Q: What does SG4 give for the Ba2PtAuAl4(010) surface in Amm2 (10.7-Å-thick slab)?
A: The E_vac − EF is 3.66 eV.

Q: What does r2SCAN+D3(BJ)+SOC give for a neutral vacant Hf site (next to 2 S and 4 Se) in a sheet of Hf2TaSSe5 (supercell of 27 atoms) (remark: doubtful)?
A: The E_vac − EF is 5.95 eV.

Q: What does DFT (r2SCAN) give for a (100) thin film of YIn6 (slab thickness of about 10 Å)?
A: The E_vac − EF is 4.02 eV.

Task: estimate the r2SCAN+rVV10 result for the Ni2SeTe2(001) surface in P-1 (9.9-Å-thick slab).
Answer: E_vac − EF 4.82 eV

Q: What does hybrid DFT (HSE06) give for the TiTaNb2N4(110) surface in P4mm (4.3-Å-thick slab)?
A: The E_vac − EF is 2.59 eV.

Task: estimate the SOGGA result for a (001) film of VMo (about 12 Å thick ({100} on the underlying cubic axes), with Cr for the outermost Mo) (remark: doubtful).
Answer: E_vac − EF 3.78 eV

Task: estimate the SG4 result for the (010) surface of Hf2NiGe2 in C2/m (5.9 Å film).
Answer: E_vac − EF 4.22 eV

Q: What does WC give for the Ca2Cu3O5(100) surface in Cmmm (5.8-Å-thick slab) (remark: doubtful)?
A: The E_vac − EF is 4.32 eV.

Q: What does DFT-PBEsol give for the Au3In2Sn(010) surface in P2_1/m (5.8-Å-thick slab)?
A: The E_vac − EF is 4.34 eV.

Task: estimate the DFT-PBEsol result for the SrMgZn2Ge2(11-20) surface in P-3m1 (8.6-Å-thick slab).
Answer: E_vac − EF 3.33 eV

Task: estimate the DFT-PBEsol result for the (110) surface of YScPd2 in Fm-3m (7.1 Å film).
Answer: E_vac − EF 3.52 eV

Q: What does r2SCAN+SOC give for the (001) surface of SrAu3Sn3 in Pmmn (9.5 Å film)?
A: The E_vac − EF is 4.41 eV.